First-principles data

The recoil ejection of O from the surface of surface-chlorinated monoclinic HfO₂(1̄11), Cl coverage 2.3 terminal + 6.9 bridging per nm² (PKA: O, 3 O-Hf bonds to the surface, depth 2.20 Å below the highest atom, recoil energy 11.75 eV at polar angle 25° from the outward normal, random unblocked azimuth, 1.31 nm² cell, 0 K, single MD trajectory) was studied in r2SCAN molecular dynamics, where its outward normal displacement of O at t = 5.37 fs equals 0.57 Å, its outward normal displacement of O at t = 10.55 fs equals 1.05 Å, its outward normal displacement of O at t = 17.28 fs equals 1.51 Å, its outward normal displacement of O at t = 27.72 fs equals 2.03 Å, its outward normal displacement of O at t = 42.41 fs equals 2.58 Å and its outward normal displacement of O at t = 54.99 fs equals 3.00 Å. Within DFT-r2SCAN, the phosphorus–vacancy complex (P_Si–V_Zr) in zircon-type ZrSiO₄ (charge -1, C1 symmetry, local vibrational mode: the 3rd highest of 3 found about its light atoms, in a phonon gap) is found to have a modal KE fraction (O neighbor, 1.48 Å from defect O) of 0.38, a fraction of the mode's kinetic energy on a nearby Si atom of 0.27, a mode kinetic energy fraction on the defect O of 0.19 and a mode KE fraction on one Si (1.71 Å from defect O) of 0.02. Co on Bi's site in BiSbTe3 (P2/m) (an ordered alloy) was studied in DFT-HSE06 (remark: a charge may not be stable; a further charge may be stable; this method missed its lab check), where its lowest stable charge state equals -2 e. Within HISS + transition-state theory with a kT/h prefactor, an S vacancy in the near-interface region of amorphous Al₂O₃ on a single MoS₂ layer (1.5 Å into the monolayer MoS2 from interface 2, total charge +1, reaction: H in the S vacancy → the vacancy + H on a nearby anion) (remark: one path at one site in one model; not checked against measurements) is found to have a lg(k_f/s⁻¹), ZPE-corrected, at 125 °C of -8.4, a lg(k_f/s⁻¹), ZPE-corrected, at 400 °C of 0.5, a log10 k_r (s⁻¹, ZPE-corrected, T = 125 °C) of -25.8 and a log10 k_r (s⁻¹, ZPE-corrected, T = 400 °C) of -9.7. Within LDA on PBEsol geometries, structurally amorphous Ru₃₆W₂₄C₄₀ (liquid-quenched) (remark: some light atoms bonded to each other; not fully relaxed; a learned potential made the glass) is found to have a N(E_F) of 0.51 states/(eV atom). gaseous BH2(OiPr) (name: isopropoxyborane) was studied in binary-encounter-Bethe (BEB) theory on G0W0 levels//ωB97X-D3(BJ) (remark: not checked against measurements), where its total electron impact ionisation cross-section at 12 eV equals 0.0695 Å², its total electron impact ionisation cross-section at 15 eV equals 1.00 Å², its total electron impact ionisation cross-section at 20 eV equals 3.77 Å², its total electron impact ionisation cross-section at 30 eV equals 8.07 Å², its total electron impact ionisation cross-section at 50 eV equals 11.7 Å² and its total electron impact ionisation cross-section at 70 eV equals 12.6 Å². Within ωB97M-V/SMD//B3LYP-D4 with no outer waters, aqueous [Cu(H2PO2)(H2O)2] (distorted T-shaped, singlet, ligand bound by 1 O; ligand, in any protonation state: hypophosphite) is found to have a Cu–O(ligand) Wiberg bond index of 0.23, a Cu–O_w Wiberg bond index (min) of 0.06 and a largest Wiberg index between copper and any aqua ligand of 0.17. the insertion Ti(CH₃)Cl₃(g) + SiF₂(g) → Ti(SiF₂CH₃)Cl₃(g) was studied in CCSD(T)//ωB97X-D3(BJ) (remark: the same calculation in ωB97M-V missed its lab check on transition metals' reaction enthalpies), where its heat of reaction ΔH at 298 K equals -132.9 kJ/mol. Within harmonic transition-state theory on optB88-vdW//rev-vdW-DF2, MoN(PF₃)₃* dissociation to MoN(PF₃)₂* + PF₃* on β-Mo₂N(001) (Mo/N termination) (remark: the same calculation in rev-vdW-DF2 missed its lab check on barriers) is found to have a log10 of the site-normalized backward rate constant in s⁻¹ at unit coverages, 300 °C of 6.5. Substitutional zinc on the nickel site (Zn_Ni) in Ni2 Si1 (Pnma) (most stable of the symmetry-inequivalent sites) was studied in RPBE on r2SCAN geometries (remark: not checked against measurements), where its solution energy of Zn relative to bulk Zn and bulk Ni equals 1.25 eV. Within transition-state theory on rev-vdW-DF2 with r2SCAN+rVV10's prefactor, one adsorbed Nb atom on the bare (100) surface of TiC (remark: the same calculation in r2SCAN+rVV10 missed its lab check on barriers) is found to have a Γ_hop per path in the easiest direction at 25 °C of 0.028 s⁻¹, a Γ_hop per path in the easiest direction at 100 °C of 25 s⁻¹, a Γ_hop per path in the easiest direction at 250 °C of 59000 s⁻¹ and a Γ_hop per path in the easiest direction at 400 °C of 4.4e+06 s⁻¹. Within PBEsol on HSE06 geometries, substitutional iron on the lanthanum site (Fe_La) in A-La₂O₃ (charge +2, spin 7/2, about Cs symmetry, nucleus: Fe with 4 O at 1.91 Å, part of the defect and with the most spin) (remark: transition-metal guests' couplings missed their lab check; not a gapped ground state in this method; the orbital term is left out, and may be large) is found to have an isotropic ⁵⁷Fe hyperfine coupling constant A_iso of -9.32 MHz and an iron-57 axial hyperfine constant (A∥ − A_iso)/2 of -0.06 MHz. Within harmonic transition-state theory on optB88-vdW//rev-vdW-DF2, the reaction Al(C2H5)3* → Al(C2H5)2* + C2H5* on Al-terminated γ-TiAl(110) precovered with 2.9 CH3CH(CH3)O per nm² (periodic surface cell of 1.37 square nanometres) (remark: the same calculation in rev-vdW-DF2 missed its lab check on clean surfaces' barriers; the saddle has no imaginary mode on a rigid slab; any barrier to entering the layer is left out; may be too fast, as any rise to the separated fragments isn't counted) is found to have a log10 of the reactive sticking coefficient at 300 °C, neglecting site blocking by the layer of 0.0. The V_C–B complex in C1 V1 (Fm3̄m) was studied in r2SCAN+rVV10 on rescaled r2SCAN geometries (remark: not checked against measurements; run without spin, though r2SCAN would give the crystal moments), where its log₁₀ c_v for 50% B trapping at 100 °C (c_v in vacancies per host atom) equals -15.1, its log₁₀ c_v for 50% B trapping at 400 °C (c_v in vacancies per host atom) equals -8.4 and its log₁₀ c_v for 50% B trapping at 800 °C (c_v in vacancies per host atom) equals -5.3. Within transition-state theory on RPBE//r2SCAN+rVV10, the etch step *GaF2 + *O + HF(g) + H2O(g) → *GaF2-F + *O-H + H2O(g) (HF splitting its H-F bond over GaF2 and O, with H2O as the proton's relay) on fluorinated β-Ga2O3(010), with 2.9 terminal F and 8.7 bridging F per nm² (at a site with one Ga that starts bonded to F at 1.75, F at 1.99, O at 1.87, O at 1.87 and O at 2.05 Å, 1.37 nm² cell) (remark: not checked against measurements; a barrierless path may exist; a higher saddle may lie on the way; the products lie above the transition state; the surface is metastable, as it has a lower form) is found to have a log10 of the rate constant in s⁻¹ for reaction from the adsorbed state at 25 °C of -5.5, a log10 of the rate constant in s⁻¹ for reaction from the adsorbed state at 250 °C of 2.4 and a log10 of the rate constant in s⁻¹ for reaction from the adsorbed state at 600 °C of 6.7. Within PBE0-D3(BJ)/SMD//B3LYP-D4, Si–N bond cleavage in Si(CH₃)(NH₂)₂-NHSiH₃ (a cluster model of SiCN) by aqueous F⁻ in the presence of NH₄⁺ (with 3 extra water molecules treated explicitly, 1 mol L⁻¹ preassembled etchant, via an associative pathway) (remark: this method missed its lab check) is found to have a Gibbs free energy of the reactant complex relative to the separated reactants at 25 °C of 8.4 kJ/mol, a ΔG‡(TS1) vs. separated reactants (Si–F formation, 25 °C) of 42.9 kJ/mol, a free energy of intermediate 1 (adduct) at 25 °C with respect to the separated reactants of -6.1 kJ/mol, a ΔG of the second intermediate vs. separated reactants (adduct, 25 °C) of 52.6 kJ/mol, a Gibbs free energy of TS3 (H transfer) relative to the separated reactants at 25 °C of 47.7 kJ/mol and a Gibbs free energy of the third intermediate (adduct) relative to the separated reactants at 25 °C of 26.8 kJ/mol. Within HSE06-D3(BJ)//r2SCAN+rVV10, the reaction H2(g) + CH3* → H* + CH4(g) (exchange with a surface group; the molecule's H atom bonds to the surface group's C atom, and the rest of the molecule stays on the surface) at a surface In atom on otherwise adsorbate-free InN(101̄0) surface (H adsorbed on a neighbouring N atom, 1.61 nm² slab cell) (remark: not checked against measurements) is found to have an activation energy from the adsorbed state of 1.14 eV, a transition-state energy relative to the separated reactants of 0.96 eV, a reverse reaction barrier relative to the adsorbed product state of 1.20 eV and an overall energy barrier including desorption (largest rise from any state to a later one) of 1.14 eV. the transition state for carbon diffusion into stepped rhodium(211) (C at 1.4 at./nm², between its strongest binding sites on the surface and within 2.15 Å below it) was studied in rev-vdW-DF2, where its lower frequency of the two C modes orthogonal to the reaction coordinate in a rigid host equals 591 cm^-1 and its frequency ν of the stiffer of the two C vibrations perpendicular to the diffusion path, host held fixed equals 830 cm^-1. Within HSE06-D3(BJ)//r2SCAN+rVV10, the reaction O-H* + LaCp3 → O-La(C5H5)2* + CpH (first ligand exchange) on SiO₂(101) (α-cristobalite, 4.9 single silanols/nm²) (computational cell spanning 1.63 nm^2) is found to have a vacuum-aligned lowest empty level of the slab after reaction and purge of any gaseous product of -1.53 eV. the first transition state in the aqueous cleavage of the Ge-O bond of Ge(GeH3)(OH)2-OGeH3 (a cluster model of germanium's native oxide) by H2O2 (keeping its O-O bond) (3 further explicit waters, etchant at 1 mol/L, associative path; at this point: Ge-O forms and 2 H transfers) was studied in B3LYP-D4/C-PCM, where its Ge-O bond distance (bond to the leaving group) equals 1.847 Å, its modulus of the imaginary frequency ω_i equals 712 cm^-1, its length of the forming Ge–O bond equals 2.120 Å and its bond angle between the attacking and departing groups equals 83 deg. Ga replacing Si near the interface of an amorphous SiO₂ layer on amorphous InGaZnO₄ (site in the amorphous SiO₂ film, 1.8 Å off interface 2, CN = 4 (O)) was studied in DFT-HSE06 (remark: one site in one model; shallow levels aren't counted), where its energetically favored charge state with the Fermi level at the top of the valence band of amorphous InGaZnO₄ equals 1 e and its equilibrium defect charge in the n-type limit, E_F = E_C of amorphous InGaZnO₄ equals -1 e. Within RPBE//rev-vdW-DF2, the Zr(C₂H₄)I₃* → ZrI₃* + C₂H₄* step on Al-terminated D0₂₃ ZrAl₃(110) (remark: no saddle was found on the path) is found to have a top of the proposed energy profile, referenced to the adsorbed reactant of 0.46 eV. Within DFT-PBEsol, the band of the C-H stretch of CH3 bonded to three Ru (the lower in wavenumber of 2 such; one mode per cell) at the reacting site after the step AlMe3 → AlMe2* + Me* on Ru(0001)-(2×2)-O (hcp hollow, 1/4 ML) (slab model with a cell area of 1.0 nm²) (remark: not checked against measurements; the product may have lower forms) is found to have an IR intensity per cell with the field normal to the surface of 0.0 km/mol. Within collision-limit rate theory on CCSD(T)//ωB97X-D3(BJ), the protonolysis reaction Ta(NH₂)F₄(g) + NH₃(g) → Ta(NH₂)₂F₃(g) + HF(g) (remark: the same calculation in ωB97M-V missed its lab check on rates; no saddle was found, and the real rate may be far lower) is found to have an upper bound on log10(k_∞/cm³ molecule⁻¹ s⁻¹) at 100 °C of -19.2, an upper bound on log10(k_∞/cm³ molecule⁻¹ s⁻¹) at 200 °C of -17.1, an upper bound on log10(k_∞/cm³ molecule⁻¹ s⁻¹) at 300 °C of -15.7 and an upper bound on log10(k_∞/cm³ molecule⁻¹ s⁻¹) at 400 °C of -14.6. Within DFT-HSE06, Au on Mg's site in MgO (Fm-3m) (charge +2, spin 1/2, about D4h symmetry, nucleus: Mg with 6 O at 2.05 to 2.18 Å, 3.04 Å from the atom with the most spin, mean of 8 alike) (remark: the isotropic part lacks core polarization) is found to have a ²⁵Mg isotropic hyperfine coupling constant of 0.73 MHz and a ²⁵Mg axial hyperfine parameter b (A∥ = a + 2b) of -0.10 MHz. Within PW6B95-D3(BJ)//ωB97X-D3(BJ), the gas-phase protolysis Rh(CH2CHCH2)3 + HBr → Rh(CH2CHCH2)2Br + CH3CHCH2 (remark: the same calculation in ωB97M-V missed its lab check on transition metals' reaction enthalpies) is found to have a heat of reaction ΔH at 298 K of -70.6 kJ/mol. the ligand redistribution ScHBr₂(g) + BH₃(g) → ScH₂Br(g) + BH₂Br(g) was studied in CCSD(T)//ωB97X-D3(BJ) (remark: not checked against measurements), where its heat of reaction ΔH at 298 K equals 144.1 kJ/mol. Within r2SCAN+rVV10, a gain peak (mostly the symmetric C-H stretch of CH3 bonded to C) in the infrared difference spectrum (after less before, reacting groups only, field normal to the surface, 20 cm-1 line width) of the step Si-H* + Hf(NEt2)4 → Si-Hf(NEt2)3* + HNEt2 on Si(100)-(2×1), with one H on each dimer atom (1.2 nm² cell) (remark: not checked against measurements; the product may have lower forms) is found to have an IR intensity gain per cell, expressed as a single line of equal peak height of 24 km/mol. Within PBEsol ΔSCF on r2SCAN+rVV10 geometries, a Zr atom (in C6H18N3Zr; bonded to 3 N, and to 3 O of the surface) of the adsorbed product of the step O-H* + Zr(NMe2)4 → O-Zr(NMe2)3* + HNMe2 on hydroxyl-covered monoclinic ZrO₂(001) with a bridging OH density of 7.5 × 10¹⁴ cm⁻² (adsorbed at an areal density of 0.93/nm²) (remark: not checked against measurements; the product may have lower forms; less sure for a transition metal in a compound) is found to have a Zr 3d5/2 CLS relative to Zr bonded to 4 N in gaseous TDMAZ of 0.37 eV. Within PBEsol on HSE06 geometries, interstitial Ag in beta-Si3N4 (P63/m) (charge -2, spin 1/2, about Cs symmetry, nucleus: Si with 4 N at 1.67 to 1.74 Å, 5.55 Å from the atom with the most spin) (remark: this charge is never the stable one; the isotropic part lacks core polarization) is found to have a ²⁹Si Fermi contact term of -16.2 MHz and a ²⁹Si anisotropic hyperfine parameter b (with A∥ = a + 2b) of -0.92 MHz. An O atom (bonded to 1 Ga and 3 Zn; 2.89 Å from the defect) at interstitial H (charge +1; as a hydroxyl; nearest metals Ga at 2.4 Å, Zn at 2.4 Å, Zn at 2.5 Å, Ga at 2.6 Å and Zn at 2.7 Å) in amorphous Ga-Zn mixed oxide with a molar Ga-to-Zn ratio of 1:5 was studied in DFT-r2SCAN (remark: not checked against measurements; a learned potential made the glass; without the cell's charged background, about 0.2 eV higher per unit of positive charge; with the core hole its sign may differ), where its O 1s BE shift (initial state only) vs. mean O BE of the defect-free film equals 0.20 eV and its initial-state chemical shift of the O 1s XPS binding energy from the same atom's defect-free value equals 0.04 eV. Within DFT-PBEsol, adsorbed atomic Cl on the (100) surface of TiN (Fm-3m) (unreconstructed, with the step along [010], on the vicinal (501) surface with terraces 10.5 Å wide, one Cl per 8.4 Å of step, with Cl in the terrace's middle, bonded to 1 Ti of the terrace) (remark: converged only to about 0.04 eV) is found to have a Δφ relative to the clean surface, minimum of its 2 distinct values of 0.91 eV and a work-function change relative to the clean surface, higher of 2 distinct values of 1.11 eV.